Simulation summary

At the r2SCAN meta-GGA level, triclinic Y2(SeO3)3 (yttrium selenite) (P-1, triclinic) shows a mean Bader basin volume (Y) of 12.4 Å³, a mean Bader basin volume (Se) of 16.1 Å³ and a mean Bader basin volume (O) of 15.7 Å³.
At the r2SCAN+rVV10 level, monoclinic Rb3Y2HfS6 (C2/m, monoclinic) shows a mean Bader basin volume (Rb) of 26.2 Å³, a mean Bader basin volume (Y) of 14.8 Å³, a mean Bader basin volume (Hf) of 13.1 Å³ and a mean Bader basin volume (S) of 30.7 Å³.
According to r2SCAN meta-GGA, orthorhombic BaCuMnSe3 (Cmcm, orthorhombic) has a mean Bader basin volume (Ba) of 26.2 Å³, a mean Bader basin volume (Cu) of 13.2 Å³, a mean Bader basin volume (Mn) of 12.1 Å³ and a mean Bader basin volume (Se) of 29.6 Å³.
At the r2SCAN+rVV10 level, monoclinic Al2SnCl8 (tin(II) tetrachloroaluminate) (C2/c, monoclinic) shows a mean Bader basin volume (Al) of 4.5 Å³, a mean Bader basin volume (Sn) of 21.9 Å³ and a mean Bader basin volume (Cl) of 33.1 Å³.
According to r2SCAN meta-GGA, orthorhombic Sr2Pt3 (Immm, orthorhombic) has a mean Bader basin volume (Sr) of 18.4 Å³ and a mean Bader basin volume (Pt) of 26.2 Å³.
At the r2SCAN meta-GGA level, orthorhombic La2Fe2S5 (Cmc21, orthorhombic) shows a mean Bader basin volume (La) of 20.2 Å³, a mean Bader basin volume (Fe) of 11.2 Å³ and a mean Bader basin volume (S) of 24.7 Å³.
At the r2SCAN meta-GGA level, orthorhombic Sc2Cu5Al5 (Pmmm, orthorhombic) shows a mean Bader basin volume (Sc) of 12.2 Å³, a mean Bader basin volume (Cu) of 19.7 Å³ and a mean Bader basin volume (Al) of 11.8 Å³.
At the r2SCAN meta-GGA level, Zr4Co3Ir (Pmmm) shows a mean Bader basin volume (Zr) of 14.0 Å³, a mean Bader basin volume (Co) of 18.3 Å³ and a mean Bader basin volume (Ir) of 24.5 Å³.
At the r2SCAN meta-GGA level, tetragonal La2Pt4Ga3Bi (P-4m2, tetragonal) shows a mean Bader basin volume (La) of 21.7 Å³, a mean Bader basin volume (Pt) of 24.6 Å³, a mean Bader basin volume (Ga) of 14.5 Å³ and a mean Bader basin volume (Bi) of 23.0 Å³.
At the r2SCAN meta-GGA level, orthorhombic GdCoC2 (Amm2, orthorhombic) shows a mean Bader basin volume (Gd) of 15.2 Å³, a mean Bader basin volume (Co) of 12.5 Å³ and a mean Bader basin volume (C) of 10.6 Å³.
According to r2SCAN meta-GGA, cubic Ti4Ir7Si6 (Im-3m, cubic) has a mean Bader basin volume (Ti) of 9.6 Å³, a mean Bader basin volume (Ir) of 19.7 Å³ and a mean Bader basin volume (Si) of 11.4 Å³.
According to r2SCAN+rVV10, triclinic C10H15CaNO9P2 (P-1, triclinic) has a mean Bader basin volume (Ca) of 11.9 Å³, a mean Bader basin volume (C) of 10.1 Å³, a mean Bader basin volume (P) of 3.4 Å³, a mean Bader basin volume (O) of 17.9 Å³, a mean Bader basin volume (N) of 8.5 Å³ and a mean Bader basin volume (H) of 4.7 Å³.